DFT results

Task: estimate the PW91 result for rhombohedral AuCuI2 (space group R3m) (external pressure of 1.5 GPa).
Answer: calculated band gap 0.3 eV